Relaxed structures from a DFT study of interstitial C at the Frank partial of vacancy type in Si (Fd-3m)

They can include metastable forms and reference structures, such as a clean host or a free molecule. Learned potentials proposed many of the starting structures, and made any amorphous part.

The defect in the dipole's cell (CSi616), relaxed in r2SCAN:
617
Lattice="21.269 -20.057 -2.2998 19.0102 20.057 1.6686 0 0 15.3992" pbc="T T T"
Si 34.028 -6.099 -0.574
Si 34.038 -3.709 -0.594
Si 36.258 -2.811 -0.613
Si 31.852 -7.105 -0.544
Si 29.594 -3.395 -0.519
Si 22.968 -13.398 -0.354
Si 23.003 -11.048 -0.358
Si 29.699 -10.624 -0.438
Si 25.232 -10.189 -0.387
Si 25.264 -7.836 -0.384
Si 20.748 -7.267 -0.352
Si 27.451 -6.863 -0.421
Si 27.474 -4.507 -0.391
Si 22.976 -4.148 -0.358
Si 18.61 -1.141 -0.371
Si 18.393 -17.288 -0.336
Si 20.672 -16.533 -0.341
Si 20.709 -14.183 -0.334
Si 16.16 -13.317 -0.293
Si 16.186 -10.95 -0.287
Si 18.472 -10.329 -0.322
Si 18.504 -8.005 -0.331
Si 14.011 -6.87 -0.286
Si 20.765 -4.95 -0.349
Si 14.035 -4.538 -0.324
Si 16.344 -4.17 -0.341
Si 22.847 -1.847 -0.301
Si 11.742 -9.696 -0.182
Si 11.721 -7.31 -0.155
Si 24.899 -0.807 -0.228
Si 7.341 -6.033 -0.073
C 24.878 1.111 -0.118
Si 7.378 -3.621 -0.033
Si 9.652 -2.879 -0.039
Si 2.796 -0.381 0.05
Si 7.303 0.437 0.14
Si 26.783 1.412 0.065
Si 9.543 -0.349 0.255
Si 30.772 0.305 1.097
Si 32.985 -0.466 1.233
Si 32.905 -2.916 1.326
Si 13.189 -1.363 1.278
Si 39.673 -0.388 1.31
Si 37.42 0.382 1.284
Si 30.734 -6.415 1.413
Si 30.761 -4.018 1.391
Si 15.469 -1.145 1.43
Si 30.584 2.91 1.375
Si 32.853 3.652 1.377
Si 32.892 6.08 1.417
Si 26.348 -13.273 1.546
Si 26.378 -10.899 1.534
Si 28.563 -9.912 1.497
Si 28.601 -7.529 1.495
Si 24.111 -7.142 1.543
Si 26.281 -3.836 1.516
Si 15.467 1.119 1.523
Si 24.005 1.784 1.47
Si 21.827 -17.293 1.583
Si 24.09 -16.497 1.577
Si 17.291 -14.128 1.623
Si 24.116 -14.135 1.569
Si 19.57 -13.427 1.597
Si 19.604 -11.086 1.598
Si 21.859 -10.319 1.57
Si 15.093 -10.09 1.647
Si 21.886 -7.984 1.569
Si 15.099 -7.745 1.632
Si 17.391 -7.241 1.596
Si 17.421 -4.945 1.583
Si 24.114 -4.811 1.561
Si 19.641 -4.229 1.576
Si 12.963 -3.648 1.6
Si 19.624 -1.927 1.558
Si 21.765 -1.156 1.615
Si 21.804 1.141 1.631
Si 17.58 1.938 1.597
Si 23.948 4.091 1.61
Si 26.209 4.607 1.634
Si 26.232 6.939 1.615
Si 28.504 7.449 1.555
Si 28.49 9.812 1.556
Si 24.062 10.996 1.619
Si 24.077 13.356 1.63
Si 12.818 -10.637 1.721
Si 26.048 -1.529 1.675
Si 17.366 4.213 1.678
Si 12.774 4.395 1.744
Si 19.563 4.994 1.664
Si 19.544 7.3 1.676
Si 14.986 7.781 1.718
Si 21.78 8.031 1.655
Si 15.015 10.14 1.721
Si 21.788 10.352 1.654
Si 17.239 11.026 1.69
Si 17.266 13.379 1.689
Si 19.519 14.178 1.668
Si 19.544 16.529 1.676
Si 21.815 17.294 1.667
Si 8.394 -6.964 1.841
Si 10.646 -6.356 1.795
Si 10.657 -3.939 1.843
Si 12.797 6.769 1.759
Si 10.558 10.554 1.776
Si 3.957 -3.542 1.916
Si 6.229 -2.791 1.906
Si 10.687 3.131 1.939
Si 6.212 3.65 1.943
Si 6.222 6.041 1.918
Si 8.405 7.032 1.885
Si 6.18 -0.383 2.039
Si 27.638 0.181 2.011
Si 3.937 0.405 1.989
Si 3.971 2.796 1.953
Si 10.573 0.672 2.239
Si 29.685 -0.671 2.93
Si 12.627 -0.115 3.149
Si 29.572 -3.162 3.239
Si 36.268 -2.807 3.241
Si 36.31 -0.41 3.213
Si 34.084 0.39 3.168
Si 31.87 -7.124 3.326
Si 34.032 -6.084 3.275
Si 34.041 -3.684 3.255
Si 33.999 2.809 3.284
Si 36.268 3.562 3.271
Si 29.702 -10.628 3.414
Si 27.458 -6.795 3.413
Si 27.482 -4.406 3.421
Si 16.471 -1.901 3.374
Si 14.264 1.572 3.448
Si 29.597 3.978 3.35
Si 29.599 6.412 3.403
Si 31.844 7.028 3.361
Si 18.405 -17.285 3.525
Si 20.68 -16.53 3.514
Si 20.714 -14.179 3.519
Si 22.972 -13.39 3.497
Si 23.008 -11.038 3.491
Si 18.462 -10.344 3.528
Si 25.238 -10.168 3.461
Si 18.485 -8.025 3.519
Si 25.273 -7.807 3.46
Si 20.725 -7.302 3.498
Si 20.723 -4.996 3.501
Si 14.036 -4.539 3.525
Si 16.345 -4.169 3.507
Si 22.92 -4.218 3.493
Si 18.615 -1.141 3.474
Si 18.624 1.157 3.509
Si 27.294 3.684 3.547
Si 25.153 7.792 3.541
Si 25.15 10.137 3.535
Si 27.417 10.715 3.488
Si 16.159 -13.324 3.558
Si 16.179 -10.96 3.564
Si 14.011 -6.873 3.562
Si 22.758 -1.937 3.552
Si 24.864 -1.111 3.616
Si 24.838 1.158 3.607
Si 20.78 1.928 3.564
Si 13.982 3.848 3.641
Si 20.654 4.228 3.585
Si 16.169 4.798 3.614
Si 22.879 4.897 3.55
Si 16.158 7.124 3.634
Si 22.887 7.212 3.555
Si 18.38 7.98 3.606
Si 18.392 10.313 3.609
Si 20.642 11.091 3.582
Si 13.901 13.226 3.648
Si 20.667 13.432 3.588
Si 16.122 14.117 3.618
Si 22.937 14.156 3.559
Si 16.138 16.483 3.612
Si 18.393 17.289 3.605
Si 11.744 -9.702 3.663
Si 11.72 -7.314 3.693
Si 11.662 7.459 3.698
Si 11.697 9.845 3.696
Si 13.875 10.851 3.656
Si 7.337 -6.02 3.773
Si 7.377 -3.613 3.815
Si 9.653 -2.877 3.81
Si 9.549 6.302 3.809
Si 2.793 -0.381 3.901
Si 0.541 0.387 3.877
Si 27.105 1.392 3.888
Si 7.352 2.869 3.872
Si 9.54 3.876 3.859
Si 7.304 0.437 3.991
Si 9.546 -0.348 4.105
Si 30.705 0.346 4.934
Si 13.203 -1.361 5.13
Si 32.942 -0.444 5.05
Si 30.711 -6.352 5.223
Si 30.716 -3.913 5.171
Si 32.894 -2.887 5.166
Si 39.681 -0.388 5.17
Si 37.435 0.385 5.151
Si 30.587 2.904 5.241
Si 32.856 3.648 5.228
Si 28.559 -9.894 5.335
Si 28.596 -7.501 5.325
Si 15.484 -1.145 5.285
Si 32.894 6.073 5.269
Si 28.535 7.371 5.35
Si 21.828 -17.292 5.44
Si 24.091 -16.495 5.43
Si 24.116 -14.133 5.42
Si 19.567 -13.43 5.449
Si 26.348 -13.267 5.394
Si 19.602 -11.09 5.448
Si 26.378 -10.891 5.381
Si 21.857 -10.323 5.421
Si 21.883 -7.99 5.418
Si 17.387 -7.242 5.446
Si 24.109 -7.146 5.393
Si 17.415 -4.945 5.435
Si 24.111 -4.818 5.406
Si 19.633 -4.23 5.429
Si 26.296 -3.865 5.381
Si 12.968 -3.644 5.45
Si 19.613 -1.924 5.415
Si 15.494 1.119 5.37
Si 17.614 1.932 5.445
Si 28.504 9.763 5.378
Si 17.288 -14.13 5.476
Si 15.093 -10.09 5.496
Si 15.097 -7.744 5.482
Si 26.058 -1.574 5.546
Si 21.751 -1.152 5.473
Si 21.733 1.148 5.531
Si 17.366 4.205 5.526
Si 23.939 4.176 5.502
Si 26.236 4.585 5.467
Si 19.558 4.99 5.514
Si 26.247 6.922 5.452
Si 19.544 7.297 5.523
Si 21.783 8.009 5.488
Si 21.789 10.337 5.493
Si 17.243 11.023 5.541
Si 24.054 11.011 5.454
Si 17.269 13.377 5.539
Si 24.073 13.367 5.473
Si 19.522 14.175 5.52
Si 19.545 16.528 5.528
Si 21.815 17.293 5.518
Si 12.818 -10.634 5.57
Si 10.65 -6.35 5.642
Si 23.874 1.906 5.576
Si 12.78 4.389 5.593
Si 12.802 6.762 5.607
Si 14.991 7.776 5.57
Si 15.02 10.135 5.572
Si 10.566 10.54 5.638
Si 8.398 -6.958 5.673
Si 10.661 -3.935 5.692
Si 8.405 7.029 5.737
Si 3.957 -3.546 5.768
Si 6.229 -2.793 5.758
Si 27.691 0.11 5.821
Si 3.935 0.405 5.839
Si 3.968 2.796 5.803
Si 10.69 3.13 5.789
Si 6.21 3.65 5.794
Si 6.221 6.04 5.769
Si 6.178 -0.385 5.889
Si 10.578 0.671 6.089
Si 29.702 -0.703 6.803
Si 12.636 -0.108 6.996
Si 34.036 0.387 7.014
Si 31.863 -7.116 7.127
Si 34.026 -6.08 7.114
Si 34.029 -3.68 7.094
Si 29.578 -3.183 7.095
Si 36.259 -2.806 7.087
Si 36.28 -0.408 7.057
Si 33.987 2.808 7.142
Si 36.26 3.559 7.127
Si 16.482 -1.897 7.236
Si 29.598 3.986 7.215
Si 31.845 7.031 7.209
Si 22.969 -13.393 7.349
Si 23.006 -11.041 7.342
Si 29.698 -10.618 7.253
Si 25.236 -10.172 7.312
Si 25.273 -7.813 7.31
Si 20.724 -7.303 7.347
Si 27.464 -6.815 7.267
Si 27.493 -4.439 7.279
Si 22.92 -4.22 7.34
Si 18.628 -1.138 7.344
Si 14.283 1.573 7.295
Si 29.6 6.418 7.253
Si 27.421 10.723 7.301
Si 18.388 -17.287 7.383
Si 20.67 -16.532 7.369
Si 20.709 -14.182 7.371
Si 16.154 -13.323 7.409
Si 16.179 -10.957 7.414
Si 18.462 -10.344 7.378
Si 18.485 -8.024 7.369
Si 14.017 -6.864 7.412
Si 20.723 -4.996 7.351
Si 14.041 -4.532 7.376
Si 16.35 -4.164 7.362
Si 22.744 -1.94 7.405
Si 18.607 1.161 7.396
Si 27.295 3.685 7.391
Si 20.649 4.235 7.437
Si 22.858 4.951 7.428
Si 22.878 7.253 7.423
Si 25.144 7.837 7.351
Si 25.147 10.168 7.363
Si 20.651 11.073 7.433
Si 20.671 13.419 7.438
Si 22.94 14.149 7.412
Si 11.749 -9.683 7.509
Si 11.726 -7.3 7.542
Si 24.841 -1.107 7.458
Si 20.756 1.932 7.47
Si 13.987 3.847 7.493
Si 16.176 4.793 7.467
Si 16.164 7.119 7.484
Si 11.667 7.445 7.546
Si 18.386 7.976 7.458
Si 11.709 9.824 7.543
Si 18.396 10.309 7.46
Si 13.878 10.853 7.502
Si 13.906 13.232 7.493
Si 16.126 14.118 7.469
Si 16.142 16.483 7.465
Si 18.396 17.291 7.457
Si 7.342 -6.035 7.621
Si 24.847 1.159 7.582
Si 7.379 -3.623 7.664
Si 9.653 -2.88 7.66
Si 0.546 0.387 7.734
Si 27.129 1.372 7.661
Si 7.352 2.868 7.721
Si 9.54 3.873 7.708
Si 9.549 6.298 7.658
Si 2.797 -0.382 7.755
Si 7.303 0.436 7.838
Si 9.544 -0.351 7.951
Si 30.663 0.298 8.825
Si 32.914 -0.462 8.909
Si 30.741 -4.007 8.987
Si 32.888 -2.912 9.02
Si 13.195 -1.361 8.977
Si 39.668 -0.388 9.017
Si 37.413 0.383 8.997
Si 30.73 -6.41 9.051
Si 15.474 -1.143 9.136
Si 30.56 2.931 9.134
Si 32.837 3.652 9.083
Si 32.887 6.083 9.122
Si 26.348 -13.271 9.243
Si 26.377 -10.897 9.23
Si 28.56 -9.905 9.188
Si 28.596 -7.519 9.18
Si 24.107 -7.149 9.242
Si 26.291 -3.877 9.223
Si 15.484 1.12 9.238
Si 26.186 4.71 9.224
Si 28.517 7.464 9.154
Si 28.497 9.824 9.206
Si 21.83 -17.294 9.286
Si 24.093 -16.497 9.277
Si 17.276 -14.133 9.33
Si 24.116 -14.135 9.269
Si 19.559 -13.433 9.301
Si 19.598 -11.092 9.299
Si 21.854 -10.325 9.271
Si 15.107 -10.067 9.346
Si 21.882 -7.992 9.268
Si 15.11 -7.726 9.332
Si 17.401 -7.228 9.298
Si 17.432 -4.931 9.288
Si 24.109 -4.82 9.254
Si 19.653 -4.216 9.284
Si 12.966 -3.645 9.299
Si 19.651 -1.911 9.281
Si 17.602 1.934 9.325
Si 26.231 7.016 9.257
Si 24.062 10.997 9.312
Si 24.077 13.356 9.327
Si 12.834 -10.6 9.42
Si 26.046 -1.586 9.371
Si 21.799 -1.137 9.352
Si 21.8 1.165 9.412
Si 17.371 4.208 9.385
Si 23.928 4.187 9.359
Si 12.779 4.388 9.443
Si 19.568 4.991 9.375
Si 19.548 7.297 9.381
Si 14.991 7.776 9.415
Si 21.789 8.009 9.37
Si 15.02 10.135 9.418
Si 21.794 10.336 9.359
Si 17.243 11.023 9.39
Si 17.27 13.377 9.389
Si 19.523 14.174 9.366
Si 19.547 16.527 9.377
Si 21.817 17.292 9.37
Si 8.399 -6.968 9.532
Si 10.649 -6.353 9.494
Si 10.659 -3.937 9.543
Si 12.803 6.761 9.458
Si 10.563 10.546 9.46
Si 3.96 -3.547 9.618
Si 6.232 -2.796 9.607
Si 27.692 0.073 9.584
Si 23.958 1.917 9.583
Si 10.688 3.127 9.638
Si 6.212 3.651 9.642
Si 6.221 6.043 9.616
Si 8.403 7.036 9.58
Si 6.182 -0.387 9.738
Si 3.941 0.405 9.689
Si 3.972 2.796 9.652
Si 10.567 0.668 9.936
Si 29.607 -1.004 10.539
Si 12.619 -0.116 10.844
Si 34.034 -3.707 10.937
Si 29.538 -3.373 10.885
Si 36.255 -2.811 10.937
Si 36.268 -0.412 10.91
Si 34.016 0.375 10.861
Si 31.856 -7.112 10.993
Si 34.027 -6.097 10.962
Si 33.944 2.801 11.001
Si 36.233 3.555 10.987
Si 29.546 4.251 10.979
Si 29.7 -10.625 11.105
Si 27.44 -6.85 11.123
Si 27.439 -4.489 11.139
Si 16.473 -1.897 11.08
Si 14.25 1.572 11.144
Si 27.248 3.927 11.12
Si 29.584 6.595 11.059
Si 31.855 7.077 11.055
Si 18.396 -17.29 11.222
Si 20.674 -16.534 11.213
Si 20.709 -14.184 11.218
Si 22.967 -13.398 11.197
Si 23.001 -11.047 11.192
Si 18.466 -10.336 11.229
Si 25.23 -10.186 11.162
Si 18.497 -8.014 11.22
Si 25.259 -7.833 11.161
Si 20.739 -7.286 11.2
Si 20.75 -4.975 11.205
Si 14.039 -4.534 11.227
Si 16.35 -4.164 11.212
Si 22.955 -4.187 11.199
Si 18.617 -1.136 11.187
Si 27.3 1.637 11.242
Si 25.157 7.806 11.228
Si 25.151 10.146 11.23
Si 27.423 10.709 11.168
Si 16.143 -13.315 11.26
Si 16.18 -10.949 11.264
Si 14.015 -6.866 11.263
Si 22.833 -1.897 11.284
Si 24.962 -1.072 11.345
Si 18.634 1.161 11.258
Si 20.793 1.929 11.341
Si 13.982 3.85 11.344
Si 20.664 4.23 11.299
Si 16.17 4.802 11.317
Si 22.89 4.901 11.328
Si 16.159 7.127 11.334
Si 22.893 7.217 11.299
Si 18.382 7.981 11.308
Si 18.395 10.313 11.31
Si 13.875 10.852 11.345
Si 20.646 11.091 11.282
Si 13.9 13.228 11.334
Si 20.669 13.431 11.287
Si 16.121 14.118 11.315
Si 22.942 14.148 11.262
Si 16.135 16.484 11.311
Si 18.392 17.289 11.304
Si 11.746 -9.689 11.366
Si 11.723 -7.304 11.395
Si 11.662 7.459 11.392
Si 11.697 9.844 11.385
Si 7.342 -6.034 11.474
Si 7.379 -3.622 11.515
Si 9.652 -2.88 11.511
Si 9.548 6.303 11.503
Si 2.797 -0.383 11.601
Si 0.545 0.385 11.578
Si 25.04 1.186 11.585
Si 7.352 2.868 11.569
Si 9.539 3.876 11.555
Si 7.303 0.436 11.689
Si 9.541 -0.351 11.803
Si 30.592 -0.341 12.588
Si 32.929 -0.535 12.746
Si 29.165 1.47 12.665
Si 13.19 -1.363 12.827
Si 37.421 0.38 12.839
Si 30.712 -6.392 12.921
Si 30.707 -3.979 12.876
Si 32.905 -2.962 12.871
Si 39.674 -0.389 12.862
Si 32.773 3.661 12.935
Si 28.562 -9.914 13.039
Si 28.593 -7.531 13.033
Si 15.469 -1.144 12.982
Si 30.371 3.435 13.016
Si 32.869 6.09 12.97
Si 21.83 -17.295 13.133
Si 24.093 -16.498 13.126
Si 24.116 -14.137 13.118
Si 19.563 -13.428 13.146
Si 26.349 -13.275 13.094
Si 19.604 -11.085 13.148
Si 26.376 -10.902 13.081
Si 21.86 -10.317 13.122
Si 21.894 -7.979 13.12
Si 17.394 -7.236 13.147
Si 24.122 -7.136 13.098
Si 17.427 -4.94 13.136
Si 24.141 -4.799 13.114
Si 19.648 -4.221 13.13
Si 26.321 -3.828 13.121
Si 12.963 -3.647 13.15
Si 19.629 -1.919 13.116
Si 15.459 1.12 13.074
Si 17.57 1.94 13.15
Si 28.518 7.429 13.063
Si 28.497 9.799 13.085
Si 17.281 -14.13 13.17
Si 15.092 -10.083 13.198
Si 15.101 -7.739 13.183
Si 21.77 -1.141 13.183
Si 17.366 4.215 13.232
Si 26.225 4.627 13.152
Si 19.564 4.995 13.223
Si 26.238 6.954 13.152
Si 19.545 7.302 13.228
Si 21.78 8.035 13.204
Si 21.789 10.355 13.201
Si 17.24 11.026 13.239
Si 24.063 10.998 13.166
Si 17.266 13.379 13.237
Si 24.078 13.356 13.179
Si 19.52 14.177 13.217
Si 19.544 16.529 13.226
Si 21.816 17.291 13.218
Si 12.816 -10.629 13.273
Si 10.648 -6.353 13.346
Si 26.154 -1.499 13.286
Si 21.864 1.153 13.275
Si 23.97 4.082 13.27
Si 12.774 4.396 13.292
Si 12.796 6.771 13.306
Si 14.987 7.782 13.266
Si 15.015 10.141 13.268
Si 10.56 10.549 13.319
Si 8.398 -6.966 13.385
Si 10.657 -3.938 13.394
Si 8.405 7.031 13.431
Si 3.959 -3.547 13.467
Si 6.231 -2.796 13.457
Si 3.939 0.404 13.537
Si 3.972 2.795 13.501
Si 10.686 3.132 13.487
Si 6.212 3.65 13.491
Si 6.222 6.041 13.465
Si 6.18 -0.386 13.588
Si 24.072 1.786 13.629
Si 10.568 0.671 13.786
Si 27.852 0.022 13.972
Si 29.761 -1.029 14.714
Si 36.273 -0.412 14.744
Si 12.619 -0.115 14.695
Si 34.022 0.372 14.696
Si 33.957 2.801 14.821
Si 36.241 3.557 14.812
Si 16.467 -1.903 14.926
Si 31.822 7.038 14.92
Si 14.251 1.575 14.995
Si 29.489 4.17 15.049
Si 29.541 6.535 15.028
Si 27.423 10.713 15.029
Si 18.583 1.157 15.071
Si 20.73 1.923 15.131
Si 27.21 3.694 15.104
Si 20.664 4.231 15.139
Si 22.875 4.965 15.132
Si 22.881 7.264 15.124
Si 25.157 7.805 15.089
Si 25.154 10.145 15.085
Si 20.644 11.09 15.133
Si 20.668 13.431 15.137
Si 22.941 14.148 15.113
Si 13.978 3.853 15.192
Si 16.166 4.803 15.165
Si 16.156 7.128 15.183
Si 11.661 7.46 15.246
Si 18.38 7.983 15.157
Si 11.696 9.845 15.242
Si 18.392 10.315 15.159
Si 13.873 10.854 15.2
Si 13.898 13.23 15.191
Si 16.12 14.117 15.166
Si 16.136 16.482 15.16
Si 18.391 17.289 15.153
Si 0.545 0.386 15.426
Si 7.352 2.869 15.42
Si 9.539 3.877 15.407
Si 9.548 6.303 15.356
